compound	space group	functional	result
Ga2SnGeO7	Cm	HSE06 hybrid DFT	crystallographic density D_x 5.485 g/cm^3; average nearest-neighbour interatomic distance 1.814 angstrom; cell parameter a 6.665 angstrom; b-axis lattice constant 7.940 angstrom; c-axis length 5.369 angstrom; conventional unit-cell parameter β 109.3 °
NOCl	Pnma	rVV10	crystallographic density D_x 2.037 g/cm^3; average nearest-neighbour interatomic distance 1.588 angstrom; cell parameter a 5.136 angstrom; c-axis length 11.59 angstrom